DFT results

IrAl3 in P63/mmc by r2SCAN meta-GGA => L* 68, CIELAB red-green coordinate a* 0.00, b* 0.00, CIE 1976 a,b chroma 0.00
trigonal Cr2NiTe6 in P-31m, trigonal by r²SCAN+rVV10 => DOS at the Fermi level 0.41 per eV per atom
tetragonal ZnRuCoTi in P4mm, tetragonal by r2SCAN meta-GGA => resistivity × MFP, worst axis 57.4 ×10⁻¹⁶ Ω m²
hexagonal Zn4AgTi in P6/mmm, hexagonal by r2SCAN meta-GGA => average volume of titanium atoms by Bader partitioning 11.2 Å³, average volume of silver atoms by Bader partitioning 18.9 Å³, average volume of zinc atoms by Bader partitioning 15.2 Å³